DFT results

With LDA, we obtain for TiSnO₄ (I4₁md) (remark: doubtful: it includes the strain energy of another functional's geometry) an excess enthalpy over a mechanical mixture of P42/mnm SnO₂ and P42/mnm TiO₂ of 44.73 meV per atom.

With PET-MAD-S 1.6+D3(BJ) (machine-learned potential), we obtain for Ti₃SnO₈ (Immm) an excess enthalpy over a mechanical mixture of P42/mnm SnO₂ and P42/mnm TiO₂ of 25.70 meV per atom.